{"formula": "BaFe2PAs", "sg": "I4mm", "xc": "GGA-PBE", "remark": "doubtful: it includes the strain energy of another functional's geometry", "formation energy per atom [eV atom⁻¹]": -0.64}